First-principles data

ZnO(0001) (wurtzite, hydroxylated, 5.6 bridging OH/nm²), surface O atom (bonded to H and 2 Zn; accepting an H bond from O; 0.2 Å above the adsorbate-free surface's top heavy atom; one of 2 alike) beside reacted GaEt3 (split into C4H10Ga (on O) and C2H5 (on Zn)), coverage 0.92 per nm²
functional: r2SCAN ΔSCF on r2SCAN+rVV10 geometries
remark: its lab check passed, but had no case like this; the slab has an unscreened polarization field; other products may be lower
final-state (screening) part of the O 1s shift (relative to the substrate's own line): 1.01 eV